DFT results

Compound, Case, Functional, Remark, Ground-state IAO charge of Si [e]
Si(111) with an overlayer of SiO2, "Si atom (bonded to 3 Si at 2.31 Å; 0.0 Å from the defect's centre; 1.2 Å into the Si from the interface) at a Si dangling bond (backed by three Si, a centre of the Pb family) (charge +1; 1.2 Å into the Si from the interface) in a stack", HSE06, one small model of the interface, 0.27
HfO2/SiO2 gate stack on Si(001), Si atom (bonded to 4 Si at 2.36 to 2.38 Å; 5.4 Å from the defect's centre; 1.7 Å into the Si from the Si/SiO2 interface at the channel's upper face) at interstitial H (charge -1; 0.9 Å into the amorphous SiO2 from the Si/SiO2 interface at the channel's upper face) in a stack, HSE06, one small model of the interface, -0.18
SiO2/4H-SiC (polar faces), Si atom (bonded to 3 O at 1.62 to 1.69 Å and 1 C at 1.85 Å; 2.6 Å from the defect's centre; 0.9 Å into the amorphous SiO2 from the interface at the C face (000-1) of 4H-SiC) at an O vacancy (charge +2; 1.7 Å into the amorphous SiO2 from the interface at the C face (000-1) of 4H-SiC) in a stack, HSE06, one small model of the interface, 1.61